Calculated properties

With ωB97M-V//r²SCAN+rVV10, we obtain for the reaction O-H* + GaMe3 → O-GaMe2* + CH4 (GaMe3 = trimethylgallium) on non-crystalline HfO<sub>2</sub> with 6.7 surface OH groups per square nanometer (cell footprint 1.19 nm²) (remark: r2SCAN+rVV10 missed its lab check on barriers; one patch of a glass that a learned potential made) an activation energy from the adsorbed state of 0.75 eV and a transition-state energy referenced to the reactants at infinite separation of -0.38 eV.

Calculations on the etch step (*Si)2(*SiH)Si(NH2) + HF(g) + H2O(g) → (*Si)2SiF(NH2) + *SiH2 + H2O(g) (HF breaking the Si-Si dimer bond, with H2O as the proton's relay) on (100)-oriented silicon (2×1 surface, 1 NH<sub>2</sub> + 1 H on each dimer, all NH<sub>2</sub> on one side of the dimer row) (computational cell spanning 1.18 nm² in the surface plane) with HSE06-D3(BJ)//r²SCAN+rVV10 with a ωB97M-V cluster correction (remark: r2SCAN+rVV10 missed its lab check on barriers) yield an activation barrier relative to the adsorbed reactants of 2.18 eV, a ΔE‡ measured from the separated reactants of 0.94 eV and a reverse barrier from the adsorbed products of 2.94 eV.

Calculations on the reaction NH2(g) + H* → NH3(g) (abstraction by a radical) at a surface Si atom on H-passivated 4H-SiC(11-20) (cell cross-section 1.07 nm² parallel to the surface) with r²SCAN+rVV10 (remark: this method missed its lab check on barriers; no saddle was found) yield an energy barrier measured from the start of the path of 0.00 eV and an effective energy barrier including the desorption step (largest climb from any state to any later state) of 0.21 eV.

Calculations on the reaction Ru(EtCp)2 → Ru(EtCp)* + EtCp* (Ru(EtCp)2 = bis(ethylcyclopentadienyl)ruthenium) on 1 ML H(fcc)/Ru(0001) (cell footprint 1.01 nm²) with r²SCAN+rVV10 (remark: this method missed its lab check on barriers; crowded by its periodic images; the saddle may be that of another motion) yield an activation energy from the adsorbed state of 2.06 eV and a transition-state energy referenced to the reactants at infinite separation of 1.11 eV.

Calculations on the reaction N-H* + AlCl3 → N-AlCl2* + HCl (first ligand exchange) on β-Si3N4(0001) with 6.0 NH2 and 6.0 NH per nm² (1.50 nm² cell) with ωB97M-V//r²SCAN+rVV10 with a CCSD(T) cluster correction (remark: r2SCAN+rVV10 missed its lab check on barriers; the saddle may be that of another motion) yield an activation barrier relative to the adsorbed state of 1.42 eV, an apparent barrier referenced to separated reactants of -0.95 eV, a reverse barrier from an intermediate of 0.21 eV and an effective energy barrier including the desorption step (largest climb from any state to any later state) of 1.75 eV.

With ωB97M-V//r²SCAN+rVV10, we obtain for the reaction triazole → C2H2N3* + H* (by N-H scission, opening one of the surface's Si-O bonds; triazole = 1,2,4-triazole) on non-crystalline SiO<sub>2</sub> with 4.1 surface OH groups per square nanometer (cell footprint 1.45 nm²) (remark: r2SCAN+rVV10 missed its lab check on barriers; one patch of a glass that a learned potential made; the slab has a lower form) an activation energy from the adsorbed state of 1.56 eV and a transition-state energy referenced to the reactants at infinite separation of 0.31 eV.

Calculations on the reaction Si-O + H2O → Si-OH + H-O of one molecule with one Si-O bond in amorphous Al<sub>2</sub>SiO<sub>5</sub> network (at one 1.61 Å bond of the attacked SiO4 unit, selected for low transition-state energy, the leaving O bridging 1 Si and 1 Al at an angle of 122°) with PBE0-D3(BJ) on r²SCAN+rVV10 geometries (remark: barely checked against measurements; a learned potential made the glass; other bonds change too; probably about 0.2 eV too low, to judge by coupled cluster on molecules; the search is unsure in glasses with a metal; includes the molecule's move from another atom, where it may react more easily; the attacked bond doesn't fully break) yield a barrier height from the molecule's lowest-energy configuration adjacent to the bond of 0.34 eV.

With r²SCAN+rVV10, we obtain for the reaction Ru(C6H6)(chd) → Ru(chd)* + C6H6* (Ru(C6H6)(chd) = (benzene)(1,3-cyclohexadiene)ruthenium) at a full inhibitor layer of aniline (bound by aniline → C6H6N* + ½ H2; 4.5 per nm²), less one molecule per cell, on TiN (100), bare (cell footprint 1.78 nm²) (remark: not checked against measurements; from a constrained structure, not a true saddle; its electronic state is in doubt) an activation energy from the adsorbed state of 3.21 eV.

Calculations on the etch step CH3Cl(g) → CH3 (on 1 O) + Cl (on 2 Zn) (CH3Cl breaking its C-Cl bond) on amorphous InGaZnO<sub>4</sub> with an unpassivated surface (simulation cell with a 1.16 nm² cross-section parallel to the surface) with ωB97M-V//r²SCAN+rVV10 (remark: not checked against measurements; one patch of a glass that a learned potential made) yield an activation barrier relative to the adsorbed state of 0.70 eV, an energy of the TS referenced to the separated reactants of -0.27 eV and a backward reaction barrier of 2.15 eV.

With HSE06-D3(BJ)//r²SCAN+rVV10, we obtain for the reaction OH* + EtSH → SEt* + H2O (EtSH = ethanethiol) on non-crystalline Al<sub>2</sub>O<sub>3</sub> with 7.2 surface OH groups per square nanometer (cell footprint 1.11 nm²) (remark: r2SCAN+rVV10 missed its lab check on barriers; an unconfirmed saddle; one patch of a glass that a learned potential made; other bonds change too; the slab has a lower form) an activation energy from the adsorbed state of 0.64 eV and a transition-state energy referenced to the reactants at infinite separation of -0.25 eV.

With r²SCAN+rVV10, we obtain for the reaction BCl3(g) → BCl2* + Cl* (dissociative adsorption; BCl2 goes to the Ge atom and Cl to the Si atom) at neighbouring atoms of two dimers in one row (bare Si and bare Ge) on otherwise H-covered Si(001) with a (2×1) reconstruction (cell cross-section 2.36 nm² parallel to the surface) (remark: this method missed its lab check on barriers; no saddle was found) an energy barrier measured from the start of the path of 0.00 eV.

With r²SCAN+rVV10, we obtain for the reaction AsH2C(CH3)3(g) + CH3* → AsHC(CH3)3* + CH4(g) (exchange with a surface group; the molecule's H atom bonds to the surface group's C atom, and the rest of the molecule stays on the surface) at a surface In atom on InP (001) (2x4 mixed-dimer reconstruction, otherwise clean) (H on an adjacent P, 2.77 nm² surface cell) (remark: not checked against measurements; a higher saddle may lie on the way; the barrier may be largely the molecule's release from another site) an activation barrier relative to the adsorbed state of 1.73 eV, an apparent barrier referenced to separated reactants of 0.84 eV, a reverse barrier from the adsorbed products of 2.25 eV and an effective energy barrier including the desorption step (largest climb from any state to any later state) of 1.73 eV.

Calculations on the etch step *GaF + HF(g) → *GaF-F + H (on 1 N) (HF splitting its H-F bond) on GaN(0001), with three F for every four top Ga atoms (starting geometry around one N atom: N-Ga bonds of 1.95, 1.95, 1.95 and 1.97 Å, in a cell of 1.05 nm²) with HSE06-D3(BJ)//r²SCAN+rVV10 (remark: not checked against measurements; a higher saddle may lie on the way; a lower path may exist; the polar slab has an unscreened field; the saddle covers only a later part of the step) yield an activation barrier relative to the adsorbed state of 1.39 eV and an energy of the TS referenced to the separated reactants of 0.36 eV.

Calculations on the reaction Ga(CH3)2* + H* → GaCH3* + CH4(g) (elimination from an adsorbed fragment; the group's CH3 leaves with the other site's H) at neighbouring atoms of two dimers in one row (Ge-Ga(CH3)2 and Ge-H) on otherwise H-covered Ge(001) with a (2×1) reconstruction (cell cross-section 2.56 nm² parallel to the surface) with rev-vdW-DF2//r²SCAN+rVV10 (remark: not checked against measurements) yield an activation barrier of 1.45 eV and a reverse barrier from the adsorbed products of 1.49 eV.

With optB88-vdW//r²SCAN+rVV10, we obtain for the reaction N-H* + Mo(cht)(CO)3 → N-Mo(CO)3(cht·H)* (Mo(cht)(CO)3 = tricarbonyl(cycloheptatriene)molybdenum) on AlN(0001) with 3/4 ML NH<sub>2</sub> and 1/4 ML NH<sub>3</sub> on the top-layer Al atoms (cell footprint 1.00 nm²) (remark: r2SCAN+rVV10 missed its lab check on barriers; the polar slab has an unscreened field) an activation energy from the adsorbed state of 2.59 eV and a transition-state energy referenced to the reactants at infinite separation of 1.76 eV.